DFT results

| Compound | Space group | Case | Theory | Remark | Result | measured |
|---|---|---|---|---|---|---|
| TiNiSi4 | F222, No. 22 | - | HSE06 | - | calculated band gap 0.00 eV | - |
| SiO2 | Cc, No. 9 | (001) in-plane biaxial strain of -0.75% | r2SCAN0 | - | calculated band gap 8.54 eV | unstrained SiO2 (phase not stated): band gap = 9.0 eV (300 K) |
| MgCdCoAs2O8 | P1 | -0.8% biaxial strain in the (001) plane | PBEsol+SOC | - | magnetic moment 0.23 μB per atom | - |
| Ba4GeBr10 | I4/m, No. 87 | - | r2SCAN | - | formation enthalpy -2.20 eV per atom | - |
| C7H5As | Pc, No. 7 | - | r2SCAN | doubtful: it includes the strain energy of another functional's geometry | formation enthalpy 0.24 eV per atom | - |
| MgRuCuZn | Pmmm, No. 47 | (001) in-plane biaxial strain of +2.4% | r2SCAN | - | maximum first-shell bond length around zinc 2.849 angstrom; strain perpendicular to the (001) plane -2.085 % | - |
| W4NiGaS8 | F-43m | - | MACE-MPA-0 (machine-learned potential) | without LO-TO splitting | highest phonon wavenumber at q = 0 (without LO–TO splitting) 513 1/cm | - |
| ordered Mg0.5Cd0.5S | P4/mmm, No. 123 | - | r2SCAN+D4 | - | calculated band gap 0.71 eV | - |
| D022 TaPd3 | I4/mmm | +2.4% uniaxial strain along [100], other dimensions held | r2SCAN-L | - | DOS within ~0.2 eV of EF 0.385 states/eV per atom; Fermi velocity averaged over the Fermi surface 5.081 10⁵ m/s | - |
| SrLu2HfO6 | R-3, No. 148 | (0001) in-plane biaxial strain of -2% | PBEsol | - | volume per atom 14.3 Å³/atom | - |
| CrRh6Pt | P4/mmm, No. 123 | - | r2SCAN | - | incompressibility 250 GPa | - |
| Ca2Al2Te5 | P-3m1, No. 164 | (0001) in-plane biaxial strain of +1.6% | PBEsol+D3(BJ) | - | strain energy 3.117 meV per atom; mean biaxial stress (tension positive) 1.069 GPa | - |